Simulation summary

amorphous In-Ga-Zn-O (In:Ga:Zn = 5:1:6), Zn atom (bonded to 5 O; 3.85 Å from the defect) at an O vacancy (charge +2; the missing O was bonded to 2 In and 1 Ga; nearest metals In at 2.2 Å, Ga at 2.5 Å, Zn at 3.2 Å, Zn at 3.3 Å and In at 3.3 Å)
functional: HSE06 on r2SCAN geometries
remark: such values missed their lab check; a learned potential made the glass; includes a lasting rearrangement of the glass
quadrupole coupling C_Q of ⁶⁷Zn: 16.4 MHz

organosilicate glass (SiCOH) with two methyl groups to three Si (modelled as Si27C18O45H54), one NH3 molecule, at one cell's lowest site, centred 2.11 Å from the nearest atom of the undisturbed glass, closest contact H to H 2.22 Å
functional: r2SCAN on r2SCAN+rVV10 geometries
remark: not checked against measurements; the glass is a bond-switching model
solution energy (from the free gas, negative if bound): -0.17 eV

splitting of surface-bound SiI4 into surface-bound SiI3 and one iodine adatom on the silicon/titanium-terminated (131) face of C54 TiSi2 (a-axis shortest, c-axis longest)
functional: r2SCAN+rVV10//rev-vdW-DF2
remark: the same calculation in rev-vdW-DF2 missed its lab check; it probably has a faster way to split; no saddle, as the path falls straight to the products; a reactant or product has no intact minimum
energy of the proposed path's top relative to the gas-phase reactant: -2.73 eV

bare α-quartz SiO2(0001), closed by siloxane bridges, reaction SiMe3(NMe2) → SiMe3* + NMe2* (dissociative adsorption), 1.44 nm² slab cell
functional: r2SCAN+rVV10
remark: not checked against measurements
adsorption energy before reaction (negative if bound): -0.50 eV

the gas-phase dissociation Al(O)Me → AlMe + O
functional: ωB97M-V//ωB97X-D3(BJ)
remark: not checked against measurements
bond dissociation energy at 0 K: 5.13 eV

CH2CHCHO* → CH2CHCO* + H* on Ru(0001)
functional: rev-vdW-DF2
remark: not checked against measurements
reaction energy (each species adsorbed separately): -0.35 eV

H_i in amorphous In2O3, structure 4, 180 atoms per cell, E_F = E_C, μ = ½E(H2)
functional: r²SCAN
remark: a learned potential made the glass; not checked against measurements; the trap may ionise in a larger cell; includes a lasting rearrangement of the glass
formation energy at the most stable site (charge -1, as a hydroxyl beside two trapped electrons): 0.27 eV

polar orthorhombic (Pca21) Hf0.5Zr0.5O2 with Ce on 12.5% of the cation sites, (111) film at 0% biaxial strain, one quasi-random Hf14Zr14Ce4O64 cell
functional: r²SCAN
remark: not checked against measurements
mean static permittivity (at fixed strain): 26.4
static permittivity normal to the film (at fixed strain): 26.5
mean optical permittivity: 5.15
static permittivity along the long axis a (at fixed strain): 22.6
static permittivity along b (at fixed strain): 28.1
static permittivity along the polar axis c (at fixed strain): 28.5

clean TiN(100) surface, reaction RuO4 → RuO3* + O* at a full inhibitor layer of ethanethiol (bound by EtSH → C2H5S* + ½ H2; 5.0 per nm²), lateral cell area: 1.78 nm²
functional: optB88-vdW//r2SCAN+rVV10
remark: not checked against measurements; from a constrained structure, not a true saddle; other bonds change too; the inhibitors move aside, over an unknown barrier
transition-state energy (relative to the separated reactants): -4.42 eV
shift of the transition-state energy by the inhibitor (inhibited less uninhibited surface, each at its best site): 1.64 eV

amorphous In-Zn oxide (In:Zn = 1:2), O atom (bonded to 3 In and 1 Zn; 2.45 Å from the defect) at interstitial H (charge -1; as H on metal; nearest metals Zn at 1.6 Å, In at 2.3 Å, In at 2.5 Å, Zn at 2.8 Å and In at 3.1 Å)
functional: r²SCAN
remark: such values missed their lab check; a learned potential made the glass; the structure isn't a minimum in HSE06; usually not the lowest form at this charge; includes a lasting rearrangement of the glass
quadrupole coupling C_Q of ¹⁷O: 1.76 MHz
field-gradient asymmetry η: 0.71

wurtzite AlN with germanium substituted on 12.5% of cation sites and a compensating cation-vacancy concentration of 4.17% of cation sites, stress-free, Al40Ge6N48 SQS supercell, one configuration
functional: r2SCAN+rVV10
remark: this method missed its lab check
electromechanical coupling kt²: 6.5 %

magnesium aluminium oxide spinel, Na dopant on an Al site (Na_Al)
functional: r2SCAN with HSE06 band edges + a polaron self-interaction correction
remark: such peaks were too low in GaN
emission peak if radiative (electron capture at charge -1): 3.30 eV

titanium monosilicide (space group #62), migration of a lattice Ti atom into a neighboring V_Ti site, hop length 3.23 Å, hop vector (0.15, 0.5, 0.5) in units of the lattice vectors a, b, c
functional: r2SCAN + a wind-force scattering model
remark: this method missed its lab check; may be far off, as the crystal has few carriers; its sign is often wrong in transition metals
electron-wind coefficient K, the wind's effective charge times the resistivity (negative if pushed along the electron flow) (current along the jump): -134 μΩ cm
electron-wind coefficient K, the wind's effective charge times the resistivity (negative if pushed along the electron flow) (current along b): -147 μΩ cm
electron-wind coefficient K, the wind's effective charge times the resistivity (negative if pushed along the electron flow) (current along c): -85 μΩ cm

Bi2 cluster on W(110), lowest-energy geometry found, no chemical reaction with the support
functional: GGA-PBEsol
remark: the same calculation in r2SCAN+rVV10 missed its lab check
binding energy per atom against isolated adatoms (positive if bound): -0.04 eV
energy to detach one atom as an isolated adatom: -0.08 eV
binding energy per atom against free atoms (positive if bound): 4.60 eV

2H-WSe2 (space group P63/mmc), interstitial Mg
functional: DD-RSH-CAM
remark: a lower state may be missing; a less sure level; may be too deep; this method missed its lab check
transition level above valence band (+1/0): 1.26 eV
transition level below conduction band (+1/0): 0.25 eV

carborundum (space group #186), interstitial Cu at the (4,1) stacking fault on the (0001) plane, 4H crystal, Zhdanov numbers ordered toward the Si face, Q = +1, vs. the same defect at its minimum-energy bulk position on the energetically favored side of the polar fault
functional: HSE06 on r2SCAN geometries (VASP)
remark: not checked against measurements; uncertain by about 0.005 eV from the potential step across the fault
site energy (1.0 Å from the fault's middle towards the anion face, beside 4 C): 0.057 eV
site energy (3.5 Å from the fault's middle towards the anion face, beside 4 C): 0.008 eV

single Ca atom on freestanding 1H-phase TaS2 monolayer with two S vacancies on opposite faces at nearest sites
functional: RPBE on rev-vdW-DF2 geometries
remark: the same calculation in r2SCAN+rVV10 missed its lab check; a lower state that displaces an atom of the sheet isn't counted
binding energy (at its deepest site, against the free atom, positive if bound): 3.84 eV
energy relative to an adatom on the pristine sheet (at its deepest site): 0.34 eV

gas-phase ion-pair formation e⁻ + AlPhCl2 → AlCl2⁻ + Ph⁺ + e⁻
functional: CCSD(T)//ωB97X-D3(BJ)
remark: not checked against measurements
thermochemical threshold energy at 0 K: 9.97 eV

aqueous reaction with reactants HF and SiH2(OH)(SiH2OH) and products SiH2F(OH) and SiH3(OH), undissociated solutes at 1 mol L⁻¹ in pure water, no explicit solvent molecules
functional: PBE0-D3(BJ)/SMD//B3LYP-D4
remark: checked against only a few measurements; the continuum hydrates HF too weakly
Gibbs energy of reaction at 25 °C: -139.7 kJ/mol

m-zirconium(IV) oxide, T = 300 K, BTE-RTA
functional: HSE06 (partly with r2SCAN force constants) + Boltzmann transport (3- and 4-phonon and isotope scattering)
remark: the host's anharmonic force constants fit less well than usual
phonon mean free path (below which 10% of the heat is carried): 2.7 nm
phonon mean free path (below which 50% of the heat is carried): 30 nm
phonon mean free path (below which 90% of the heat is carried): 290 nm

B-substituted wurtzite Al0.67Sc0.33N (16.7% cation-site substitution), (0001) growth plane, +3% biaxial strain, one quasi-random Al24Sc16B8N48 simulation cell, free of domain walls
functional: DFT-LDA
remark: not checked against measurements
piezoelectric constant e33: 3.18 C/m²
piezoelectric constant e31: -0.47 C/m²
piezoelectric constant e15: -0.18 C/m²
piezoelectric constant e31,f of a clamped film: -2.96 C/m²

CO2 adsorbed on AlN(0001), with NH2 on three in four of the top Al atoms and NH3 on the rest, coverage 1.00 per nm², intact
functional: r2SCAN+rVV10
remark: the slab has an unscreened polarization field; at best metastable, as a reacted form is lower in r2SCAN+rVV10
shortest nonbonded distance from adsorbate O to surface H: 2.49 Å
largest change in C-O bond length on adsorption: 0.002 Å

V_O defect in amorphous In-Zn oxide, In/Zn = 1/5, model 6 (150 atoms/cell)
functional: HSE06 + transition-state theory with r2SCAN prefactors
remark: a learned potential made the glass; not checked against measurements
activation energy of the defect's diffusivity (charge +2, 100 to 400 °C): 1.02 eV
log10 of the diffusivity's Arrhenius prefactor in cm²/s (charge +2, 100 to 400 °C): -2.4

niobium(V) chloride (space group #12)
functional: rev-vdW-DF2
remark: has imaginary modes
highest phonon frequency, without LO-TO splitting: 417 cm-1
zero-point energy: 0.033 eV/atom
vibrational entropy at 298 K per mole of formula units: 216.6 J/(mol K)